Calculated properties

- HfZrFe4 (space group P-3m1): GGA-PBEsol E_form -0.3 eV/atom